First-principles data

formula; symmetry; system; functional; remark; substitutional energy [eV]
orthorhombic MgZr2In5 intermetallic; No. 55; Cd incorporated on the In sublattice (Cd_In) (site 2 of 3), substitution level 1/20; r²SCAN; -; -0.15
hexagonal molybdenum mononitride; No. 194; Fe incorporated on the Mo sublattice (Fe_Mo) (site 2 of 2), substitution level 1/16; r²SCAN; -; 0.85
monoclinic hafnium molybdenum antimonide HfMoSb4; No. 8; Sn incorporated on the Sb sublattice (Sn_Sb) (next to 3 Hf and 2 Mo), substitution level 1/32; r2SCAN+SOC; doubtful: it includes the strain energy of another functional's geometry; 0.58
wurtzite magnesium selenide; No. 186; Sb incorporated on the Mg sublattice (Sb_Mg), substitution level 1/24; r²SCAN; -; 4.39
monoclinic indium gallium aluminum phosphide In2Ga3Al3P8; No. 6; Cd incorporated on the In sublattice (Cd_In) (site 1 of 2), substitution level 1/4; SevenNet-l3i5 (machine-learned potential); -; 0.56
RaCa2Sb2; P-3m1; Te substituting for Sb, 1 in 12; r²SCAN; -; -0.35
Na2Pd3O4; Immm; Cu substituting for Pd (site 2 of 2), 1 in 12; GGA-PBEsol; -; -0.07
tetragonal zirconium tantalum silicide ZrTa2Si2; No. 127; W incorporated on the Zr sublattice (W_Zr), substitution level 1/6; optB88-vdW; doubtful: it includes the strain energy of another functional's geometry; 1.60
2H-MoSe2; P63/mmc; Hf substituting for Mo, 1 in 8; HSE06+D3(BJ); doubtful: it includes the strain energy of another functional's geometry; -0.28
hexagonal scandium tin bismuth nitride Sc4SnBiN2; No. 187; P incorporated on the N sublattice (P_N), substitution level 1/8; DFT-LDA; doubtful: it includes the strain energy of another functional's geometry; 2.22
NiV2Se6; C2/m; Ti substituting for V, 1 in 6; PET-MAD-S 1.6 (machine-learned potential); doubtful: it includes the strain energy of another functional's geometry; -1.15
tetragonal lanthanum iridium silver antimonide La2Ir3AgSb4; No. 115; In incorporated on the Ir sublattice (In_Ir) (4-fold site), substitution level 1/12; r²SCAN; doubtful; 0.08
tetragonal Mn3FeAl4 intermetallic; No. 123; Co incorporated on the Fe sublattice (Co_Fe), substitution level 1/4; GGA-PBEsol; -; -0.57
Ag5Al2; P-1; In substituting for Al, 1 in 8; HSE; -; 0.09
tetragonal silver tetrathioarsenate; No. 121; Bi incorporated on the S sublattice (Bi_S), substitution level 1/32; DFT-LDA; doubtful: it includes the strain energy of another functional's geometry; 1.39
monoclinic magnesium beryllium telluride MgBe2Te3; No. 9; Ga incorporated on the Be sublattice (Ga_Be) (site 1 of 2), substitution level 1/12; GGA-PBEsol; doubtful; 1.18
LuAuIn; P31m; Cd substituting for Au (next to 3 In and 6 Lu), 1 in 9; optPBE-vdW; doubtful: it includes the strain energy of another functional's geometry; 1.32
enargite-type Cu3SbS4; -; Zn incorporated on the Cu sublattice (Zn_Cu) (site 1 of 2), substitution level 1/12; r2SCAN+SOC; doubtful: it includes the strain energy of another functional's geometry; -0.52
tetragonal Sr2AgSn5 intermetallic; No. 107; Ga incorporated on the Sn sublattice (Ga_Sn) (8-fold site), substitution level 1/20; r2SCAN+SOC; doubtful: it includes the strain energy of another functional's geometry; 0.06
kotulskite (palladium monotelluride); No. 194; Mg incorporated on the Pd sublattice (Mg_Pd), substitution level 1/16; r²SCAN; -; -0.76
Au₅Sn; R32, #155; Re substitutional on Sn, 1-in-4 replacement; AM05; doubtful; 3.05
Ti2Ag; I4/mmm; W substituting for Ag, 1 in 9; HSE; -; 1.22
filled skutterudite LaRu4As12; Im-3; Pb substituting for As, 1 in 24; rev-vdW-DF2; doubtful: it includes the strain energy of another functional's geometry; 1.71
Sr2Pt3Al4Ge; P-4m2; Pb substituting for Ge, 1 in 4; MS-PBEl; doubtful: it includes the strain energy of another functional's geometry; 0.80
RbTlBr3; R-3; Hg substituting for Tl (site 1 of 2), 1 in 6; BEEF-vdW; doubtful: it includes the strain energy of another functional's geometry; 1.29
trigonal SnPt4S7Se3; No. 156; Al incorporated on the Pt sublattice (Al_Pt) (site 3 of 4), substitution level 1/12; PET-OMAD-S+D3(BJ) (machine-learned potential); doubtful: it relaxed to a cell whose proportions differ from the given one's by over 8%; -1.13
Pd2Au2Al; I4/mmm; Sn substituting for Al, 1 in 5; DFT-LDA; doubtful: it includes the strain energy of another functional's geometry; 1.50
Y2Rh5P2; P4/mmm; Se substituting for P, 1 in 8; HSE; -; 1.26
Ta3Nb2C2N3; P3m1; Hf substituting for Ta (site 1 of 3), 1 in 12; DFT-LDA; doubtful: it includes the strain energy of another functional's geometry; 0.12
monoclinic SrLa2Ag2Al7 intermetallic; No. 12; In incorporated on the Ag sublattice (In_Ag), substitution level 1/6; r2SCAN+SOC; doubtful: it includes the strain energy of another functional's geometry; 0.20
tetragonal Al2CS; No. 115; As incorporated on the C sublattice (As_C), substitution level 1/8; HSE; doubtful: it includes the strain energy of another functional's geometry; -0.15
trigonal Ti3Ta4SiC4; No. 156; Nb incorporated on the Ta sublattice (Nb_Ta) (site 1 of 4), substitution level 1/16; r2SCAN+SOC; doubtful: it includes the strain energy of another functional's geometry; 0.05